First-principles data

Formula & Space group & Theory & Reflectance at 450 nm [%] & Reflectance at 550 nm [%] & Reflectance at 633 nm [%] & Reflectance at 650 nm [%] \\
\hline
ScRuPdZn & Pmmm, No. 47 & r²SCAN & 52 & 54 & 55 & 56 \\
Sc$_{2}$TaPt$_{9}$ & P4/mmm, No. 123 & r²SCAN & 61 & 60 & 55 & 55 \\
FeNiRhCu & F-43m & r²SCAN & 63 & 71 & 64 & 63 \\
YIrAl$_{4}$Si$_{2}$ & P4/mmm, No. 123 & r²SCAN & 49 & 55 & 57 & 57 \\